{"compound": "C14H10Cl2Fe2O4Si", "space_group": "C2/c, #15", "method": "r2SCAN+rVV10", "V_zz(Fe) [×10²¹ V/m²]": 8.41, "iron electric field gradient (EFG) asymmetry parameter": 0.46, "V_zz(Si) [×10²¹ V/m²]": -6.23, "silicon electric field gradient (EFG) asymmetry parameter": 0.72, "V_zz(Cl) [×10²¹ V/m²]": 17.5, "chlorine electric field gradient (EFG) asymmetry parameter": 0.09}
{"compound": "BiMgF5", "space_group": "C2/c, #15", "method": "r²SCAN", "ΔH_f [eV atom⁻¹]": -3.08}